formula; case; method; remark; specific resistance added to the clean boundary's [fΩ m²]; specific resistance [fΩ m²]; mean electron reflection probability [%]; Landauer conductance per area [×10¹⁵ S/m²]
H at the Σ9 (221)[1-10] symmetric tilt grain boundary in fcc Ir; interstitial, 2.25 solute atoms per nm²; PBEsol + SOC + Landauer transport; "the same calculation in r2SCAN missed its lab check on pure metals' clean boundaries; may not be converged"; 0.022; 0.693; 56.5; 0.8143
Al at the Σ9 (114)[1-10] symmetric tilt grain boundary in fcc Rh; substituting for Rh, 0.82 solute atoms per nm²; r2SCAN + Landauer transport; "this method missed its lab check on pure metals' clean boundaries; may not be converged"; 0.009; 0.418; 49.8; 1.191
solute C at the Σ11 (332) [1-10] symmetric tilt boundary of a bcc W bicrystal; interstitial, 1.06 solute atoms per nm²; r2SCAN + Landauer transport; "this method missed its lab check on pure metals' clean boundaries; the functionals differ widely on the added resistance; may not be converged"; -0.070; 1.67; 58.4; 0.3490
Mn-doped Σ3 (110) twist grain boundary of bcc Mo; substituting for Mo, 1.19 solute atoms per nm²; LDA + Landauer transport; "the same calculation in r2SCAN missed its lab check on pure metals' clean boundaries; the functionals differ widely on the added resistance; what a magnetic solute adds depends strongly on the functional; the functionals differ on the solute's moment; may not be converged"; 0.049; 0.776; 48.5; 0.6248
MnP-type NiSi (011) twin boundary with Ti in place of Ni; 1.51 solute atoms per nm²; LAK + Landauer transport; "the same calculation in r2SCAN missed its lab check on pure metals' clean boundaries; may not be converged"; 0.040; 1.93; 51.8; 0.2692
Zn at the Σ11 (332) symmetric tilt boundary about [1-10] in fcc Cu; substituting for Cu, 3.34 solute atoms per nm²; PBEsol + Landauer transport; "the same calculation in r2SCAN missed its lab check on pure metals' clean boundaries; may not be converged"; 0.003; 0.184; 17.1; 0.9297
W replacing Ti at the (131) twin boundary of C54-type TiSi2; 2.74 solute atoms per nm², with a the shortest axis and c the longest; r2SCAN + Landauer transport; "this method missed its lab check on pure metals' clean boundaries; the solute hardly binds there; the solute's site lies off the boundary plane; may not be converged"; 0.64; 2.58; 61.7; 0.2390
symmetric Σ9 (221)[1-10] tilt boundary with P-for-Ru substitution in RuAl (CsCl prototype); 1.25 solute atoms per nm²; r2SCAN + Landauer transport; "this method missed its lab check on pure metals' clean boundaries; may not be converged"; 0.274; 1.12; 60.8; 0.5404
W substituting for Al at the Σ5 (310)[001] symmetric tilt grain boundary in θ-CuAl2; 2.2 solute atoms per nm²; r2SCAN + Landauer transport; "this method missed its lab check on pure metals' clean boundaries; may include another fault beside the boundary; may not be converged"; 0.476; 0.978; 47.5; 0.4853
Mg-decorated Σ5 (210)[001] symmetric tilt GB in face-centred cubic Al; substituting for Al, 5.61 solute atoms per nm²; LAK + Landauer transport; "the same calculation in r2SCAN missed its lab check on pure metals' clean boundaries; may not be converged"; 0.28; 0.730; 50.3; 0.6886
Co substituting for Sc at the Σ11 (113)[1-10] symmetric tilt grain boundary in L12 Al3Sc; 1.81 solute atoms per nm²; LDA + Landauer transport; "the same calculation in r2SCAN missed its lab check on pure metals' clean boundaries; the functionals differ widely on the added resistance; what a magnetic solute adds depends strongly on the functional; the functionals differ on the solute's moment; may not be converged; its magnetic state is unsure"; 0.11; 1.83; 51.2; 0.2800
B at the (20-21)[1-210] symmetric tilt boundary in hexagonal close-packed Ru; interstitial, 1.39 solute atoms per nm²; LAK + Landauer transport; "the same calculation in r2SCAN missed its lab check on pure metals' clean boundaries; may not be converged"; -0.018; 0.448; 40.3; 0.8995